First-principles data

Ba2TiSnO6 (Fm-3m, No. 225), at p = 1.5 GPa; r²SCAN; calculated smallest direct gap: 3.514 eV
sphalerite-type CdTe; LC-ωPBE; calculated smallest direct gap: 6.030 eV; vs experiment: band gap 1.44 eV (β, 300 K)